DFT results

Task: estimate the PBEsol result for a neutral antimony antisite on the indium site (next to 4 Sb) in In3AsSb2 (P3m1, trigonal) (24-atom cell).
Answer: mean density of states in a window of roughly ±0.4 eV centred on E_F 0.161 states/eV per atom